DFT results

Crystal & Symmetry & System & Method & Remark & Result \\
\hline
initially bare CoSi2(111), ending in a Si-Co-Si trilayer, after adsorbing 3.6 H per nm² & - & removal of one surface atom as Co(g), periodic surface cell, 1.10 nm² in area & r²SCAN+rVV10 & not checked against measurements; an upper bound & removal energy (at the easiest site found, with any ligands taken from the surface) 6.61 eV \\
Al$_{3}$Sc & Pm$\bar{3}$m & one I atom captured by the Al monovacancy, I coordination: 4 Sc + 8 Al & r²SCAN & - & shortest I-Sc distance 2.91 Å; shortest I-Al distance 3.06 Å; distance of I from the nearest ideal Al site (a vacated one) 0.00 Å \\
CNH* dissociation into NH* and C* on the Si-terminated TaSi$_{2}$(10$\bar{1}$2) surface & - & - & harmonic transition-state theory on RPBE//rev-vdW-DF2 & the surface itself rearranges; the barrier may be far too high, as the path may not begin at the reactant's lowest pose & log10 of the backward rate constant in s⁻¹ (300 °C, per site at unit coverages) -0.6 \\
anatase TiO2 with 2 Dy for Ti and 1 O vacancy in 8 formula units & - & lowest arrangement found, stress-free, space group P1, the ideal anatase cell's axes a ≤ b & LDA & the same calculation in PBEsol on the r2SCAN+rVV10 structure missed its lab check; the anatase cell is probably only metastable; the anatase cell is partly reconstructed & optical permittivity along a 5.31; optical permittivity along b 5.17; optical permittivity along c 5.36 \\
PtAl & P2$_{1}$3 & freestanding (111) thin film (t = 1.69 nm), asymmetric slab of 24 atomic layers, Pt-terminated top surface cut 0.87 Å above the next Al layer, T = 300 K, transport along [10$\bar{1}$] & RPBE on rescaled r²SCAN geometries & not checked against measurements & ballistic conductance per width 4.41 G₀/nm; ballistic conductance per cross-sectional area 0.199 ×10¹⁵ S/m²; ratio to the bulk's ballistic conductance per area 0.882; ratio to the bulk's conductivity (at the same constant relaxation time) 0.468 \\
amorphous Si$_{3}$N$_{4}$ film surface with NH$_{2}$ and NH site densities of 4.3 and 4.3 nm⁻², respectively & - & diethyl disulfide adsorbed, 1.16 nm² of surface per supercell & r²SCAN+rVV10 & one patch of a glass that a learned potential made; the slab has a lower form & change in the cell's dipole moment on adsorption (positive if its positive end points outward) 0.10 e Å; zero-point correction to the adsorption energy 0.03 eV; harmonic entropy of adsorption (250 °C, 1 bar) -170 J/(mol K) \\
clean C(100)-(2×1) surface of diamond, with symmetric dimers, after uptake of 2.0 F atoms/nm² & - & reaction F(g) → F(surface), periodic surface cell, 1.01 nm² in area & HSE06//r²SCAN+rVV10 & r2SCAN+rVV10 missed its lab check on metals; r2SCAN+rVV10's magnetism here may be an artefact & mean reaction energy (from zero up to this coverage) -4.70 eV \\
electron-attachment-induced SiH$_{3}$ loss from gas-phase Si(SiH$_{3}$)F$_{2}$ giving SiF$_{2}$⁻ & - & - & CCSD(T)//ωB97X-D3(BJ) & not checked against measurements & thermochemical threshold energy at 0 K 0.90 eV \\